First-principles data

ZnCu2SiSe2Te2 (space group Fmm2) | HSE06 | electron effective mass m*: 0.24 m0
CdMg3SeTe3 (space group Amm2) | PBEsol+D3(BJ) | electron effective mass m*: 0.15 m0
ZnCdMg4Se6 (space group P2/m) | r²SCAN | electron effective mass m*: 0.26 m0
Cd3Mg3Se5Te (space group P3m1) | PBEsol | electron effective mass m*: 0.11 m0
GaScBaTe4 (space group P-42m) | PBEsol | electron effective mass m*: 0.50 m0
ZrSeS4 (space group P2/m) | optB88-vdW | electron effective mass m*: 0.20 m0
PdV2SrS8 (space group P-3) | PBEsol | electron effective mass m*: 0.62 m0
Al3As2Sb (space group Pmn2_1) | r²SCAN | electron effective mass m*: 0.33 m0